DFT results

Crystal; Symmetry; Theory; Cell volume per atom [Å^3/atom]
K3CePm2Se6; C2/m; r2SCAN+rVV10; 30.4
Ag3SF; R3; r2SCAN meta-GGA; 19.3
La5Au2Si2; Cmce; r2SCAN meta-GGA; 28.4
Fr4CoO3; P-1; r2SCAN+U+rVV10; 27.3